First-principles data

r2SCAN+rVV10 run on MgAl2SnO6 (P-3m1, #164) finished: average electron effective mass = 0.45 m_0